DFT results

| compound | space group | case | method | remark | result |
|---|---|---|---|---|---|
| wurtzite GaN with 16.7% B on the cation sublattice | - | (0001) growth plane, +1% biaxial strain, disorder represented by a single quasi-random Ga40B8N48 supercell | PBEsol | the same calculation in r2SCAN+rVV10 missed its lab check | ε∞,⊥ 5.85; electronic contribution-only relative permittivity ε∞,33, 3 ∥ c 5.98 |
| D022-TiGa3 | I4/mmm | - | RPBE | not checked against measurements | ħ²ω_p² (Drude, E ∥ a) 21.4 eV²; (ħω_p,c)² 17.1 eV² |
| an isolated pair of neutral He and La atoms | - | lowest electronic state found, spin-unrestricted | scalar-relativistic MP2 | unlike r2SCAN's | twice the total spin projection (2S_z) at 2.8 Å 1; twice the total spin projection (2S_z) at 3 Å 1; twice the total spin projection (2S_z) at 3.25 Å 1 |
| gaseous Mo(O)Me⁻ | - | triplet, anion of: methyloxomolybdenum | ωB97X-D3(BJ) | a ground state's spin is unsure | ZPE 0.980 eV; lowest vibrational frequency in the harmonic approximation 115 cm^-1; highest harmonic vibrational frequency 3103 cm^-1 |
| the gas-phase dissociative electron attachment e⁻ + SiH2ClBr → SiHClBr + H⁻ | - | - | ωB97M-V//ωB97X-D3(BJ) | not checked against measurements | thermochemical reaction threshold ΔE(0 K) 3.10 eV |
| amorphous SiO2 surface bearing 4.1 OH groups per nm² | - | reaction O-[C4H12NSi]* + Hf(OtBu)4 → O-Hf(OtBu)3* + [C4H12NSi]OtBu (Hf(OtBu)4 = tetrakis(tert-butoxo)hafnium) at a full inhibitor layer of bis(dimethylamino)dimethylsilane (bound by SiMe2(NMe2)2 + H* → SiC4H12N* + C2H7N; 2.1 per nm²), less one molecule per cell,, 1.45 nm² supercell | r²SCAN+rVV10 | not checked against measurements; from a constrained structure, not a true saddle; one patch of a glass that a learned potential made; the reference layer relaxed to a lower form; the slab has a lower form | transition-state energy referenced to the reactants at infinite separation 0.87 eV |
| gaseous SiF2Br2 | - | name: dibromodifluorosilane | ωB97M-V//ωB97X-D3(BJ) | - | contribution of bromine 4p atomic orbitals to the molecular orbital that loses an electron on vertical ionization 98 %; rms radius of the orbital vacated by ionization without geometry relaxation 2.2 Å |
| iron–antimony neutral-atom pair in isolation | - | lowest-energy state found, with respect to the isolated atoms | scalar-relativistic r²SCAN | not checked against measurements | pair interaction energy at an interatomic distance of 1.3 Å 42.71 eV; pair interaction energy at an interatomic distance of 1.4 Å 27.30 eV; pair interaction energy at an interatomic distance of 1.5 Å 17.19 eV; pair interaction energy at an interatomic distance of 1.6 Å 10.29 eV; pair interaction energy at an interatomic distance of 1.8 Å 2.863 eV; pair interaction energy at an interatomic distance of 2 Å -0.448 eV |
| a shorted capacitor of wurtzite AlN (0001) between Co-ended CoSi2(001) electrodes | - | 8 cation planes thick, fluorite-type CoSi2 strained to fit the film, abrupt single-domain model, at the interface that the polarization points toward | r²SCAN+rVV10 | not checked against measurements; an electrode reconstructed | 2D density of N(film)···Co(electrode) close contacts 4.8 per nm²; shortest distance from a film nitrogen atom to an electrode cobalt atom 2.11 Å; average N(film)–Co(electrode) contact distance 2.11 Å; 2D density of Al(film)···Co(electrode) close contacts 14.4 per nm²; shortest distance from a film aluminum atom to an electrode cobalt atom 2.28 Å; average Al(film)–Co(electrode) contact distance 2.42 Å |
| bilayer 3R-WSe2 with stacking sequence AbA-BcB from bottom to top | - | biaxially strained by +2%, stacking written from the bottom layer up, anion sites capitalized | HSE06 on r²SCAN+rVV10 geometries | not checked against measurements | calculated energy band gap 1.44 eV |
| gas-phase ion-pair formation e⁻ + 1,3,5-C6H3F3 → C6H2F3⁺ (SMILES Fc1[c]c(F)cc(F)c1) + H⁻ + e⁻ | - | parent molecule: 1,3,5-trifluorobenzene | r²SCAN-D4//ωB97X-D3(BJ) | not checked against measurements | thermochemical reaction threshold ΔE(0 K) 13.48 eV |
| hydroxylated monoclinic ZrO2(-111), with 4.5 bridging OH per nm² | - | reaction O-H* + MoO2Cl2 → O-MoO2Cl* + HCl at a full inhibitor layer of trimethoxy(propyl)silane (bound by Si(nPr)(OMe)3 + H* → SiC5H13O2* + CH4O; 2.3 per nm²), less one molecule per cell,, 1.33 nm² cell, gas at 10 Pa | transition-state theory on ωB97M-V//r²SCAN+rVV10 | not checked against measurements; with estimated vibrations | EA (Arrhenius) for volatile product desorption at 400 °C 0.34 eV; decadic logarithm of the rate constant for release of the gaseous product from the surface in s⁻¹ at 400 °C 12.7 |
| Cl-passivated Si(001)-(2×1) | - | reaction GeH2(g) + Cl* → GeH2Cl* (insertion in a surface bond) at a surface Ge atom next to Ge, 2.36 nm² surface cell | ωB97M-V//r²SCAN+rVV10 with a CCSD(T) cluster correction | not checked against measurements; a barrierless path may exist | surface reaction barrier from the adsorbed reactant, E_act 0.11 eV; apparent barrier referenced to separated reactants -0.33 eV; activation energy of the reverse reaction 1.90 eV; overall energy barrier (largest rise from any state to a later one) 0.11 eV |
| Br* + Si3H8* → HBr* + SiH3SiH2SiH2* on Si-terminated tetragonal MoSi2(112) | - | - | rev-vdW-DF2 | this method missed its lab check | activation barrier from reactants adsorbed at infinite separation 1.25 eV |
| HfCp2Cl2 adsorbed on bare RuO2(110) | - | associative (non-dissociative) adsorption at 0.85 nm⁻² | rev-vdW-DF2 | the same calculation in r2SCAN+rVV10 missed its lab check; at best metastable, as a reacted form is lower in r2SCAN+rVV10 | adsorption energy, negative when adsorption is favourable -1.95 eV |
| rhombohedral Ni12BaB6 | R-3m | cell and coordinates from the r²SCAN meta-GGA | PBEsol | - | product of bulk resistivity and electron mean free path for current along a, with constant mean free path 14.9 ×10⁻¹⁶ Ω m²; product of bulk resistivity and electron mean free path for current along c, with constant mean free path 17.5 ×10⁻¹⁶ Ω m²; ρλ product (constant mean free path, from the direction-averaged conductivity) 15.7 ×10⁻¹⁶ Ω m² |